Computed values

Hf2TiCrN4 in P2/m (+1.5% (100) biaxial strain) was studied in GGA-PBE, where its net magnetization equals 0.00 Bohr magnetons per atom.